According to hybrid DFT (HSE06), a Si dangling bond (backed by three O) with Sb in place of the Si near the interface of nitrided SiO2 on Si(001) (5.9 Å into the amorphous SiO2 from interface 1) (remark: one site in one model; shallow levels aren't counted) has a single stable charge state over the full range of EF in the Si gap of 0.00 e. According to LC-ωPBE-D3(BJ)/SMD//B3LYP-D4, the aqueous oxidation of the Ge-Si bond of GeH(OH)2-SiH3 (a cluster model of SiGe) by H2O2 with HCl (3 further explicit waters, etchant at 1 mol/L, its parts already together, multistep oxidation) (remark: this method missed its lab check) has a ΔGPC relative to isolated reactants (T = 25 °C) of -449.3 kJ/mol. According to DFT (LDA), wurtzite Zn0.67Mg0.33O with 2.08% of the anions replaced by Se (stress-free, one Zn32Mg16O47Se SQS, most favourable unconstrained ferroelectric reversal path identified in a cell of 48 f.u.) (remark: not checked against measurements) has a polarisation switching barrier of 61.2 meV per formula unit. At the PBEsol on r2SCAN geometries level, La diffusing by the vacancy mechanism in WC (P-6m2) (substitutional on the W site, paired with a W vacancy, chemical potentials limited by the elemental phases or spontaneous vacancy formation, competing compounds neglected) (remark: the same calculation in r2SCAN missed its lab check; may not be converged with the cell's size; diffusion in real samples may be far faster) shows a Q with thermal equilibrium vacancies (W-rich limit) of 9.49 eV and a Q with thermal equilibrium vacancies (C-rich limit) of 9.00 eV.